Computed values

We ran BEEF-vdW on oxygen replacing phosphorus (O_P) (next to 5 Nb and 1 Ta) in Ta2Nb4As3P3 (Cm) (1/9 substitution) and found that its density of states within about 0.4 eV of the Fermi energy is 0.289 states/eV per atom.
When PtNi2Cu3Al6 (P4mm) is calculated with r2SCAN, the density of states within about 0.4 eV of the Fermi energy is 0.245 states/eV per atom.
We ran HISS on CoNiW2P4 (P-3m1) and found that its density of states within about 0.4 eV of the Fermi energy is 0.214 states/eV per atom.
When the neutral silver vacancy (V_Ag) in Mg5AgIn4 (P4/mmm) (calculated in a cell of 40 atoms) is calculated with r2SCAN (remark: doubtful), the density of states within about 0.4 eV of the Fermi energy is 0.322 states/eV per atom.
We ran PBEsol on iron replacing copper (Fe_Cu) in CoCu2 (I4/mmm) (with 10% iron) and found that its density of states within about 0.4 eV of the Fermi energy is 0.857 states/eV per atom, its spin polarization around the Fermi energy is -59.77 %, its cell spin magnetic moment is 10.4 μB and its largest atomic spin magnetic moment is 2.537 μB.
We ran GAM on TiAu9 (C2/m) and found that its density of states within about 0.4 eV of the Fermi energy is 0.466 states/eV per atom.
When Lu substituting for Pt in PtAg3 (Pm-3m) (1 in 8) is calculated with HSE06, the density of states within about 0.4 eV of the Fermi energy is 0.238 states/eV per atom.
We ran HSE06 on Mo substituting for Al in Nb2AlC MAX phase (P63/mmc) (1 in 8) and found that its density of states within about 0.4 eV of the Fermi energy is 0.345 states/eV per atom.
When Hf3NbC2Si2 (P3m1) is calculated with PBEsol, the density of states within about 0.4 eV of the Fermi energy is 0.391 states/eV per atom.
When the neutral bismuth vacancy (V_Bi) in PtAuBi2 (R-3m) (calculated in a cell of 28 atoms) is calculated with PBEsol, the density of states within about 0.4 eV of the Fermi energy is 0.495 states/eV per atom.
When Al substituting for Mo in W2TiMoTe8 (P1) (1 in 4) is calculated with rev-vdW-DF2, the density of states within about 0.4 eV of the Fermi energy is 0.441 states/eV per atom.
We ran HSE06+D3(BJ) on bismuth replacing platinum (Bi_Pt) in 1T-platinum(IV) selenide (P-3m1) (1/9 substitution) (remark: doubtful: it relaxed to a cell whose proportions differ from the given one's by over 8%) and found that its density of states within about 0.4 eV of the Fermi energy is 0.207 states/eV per atom.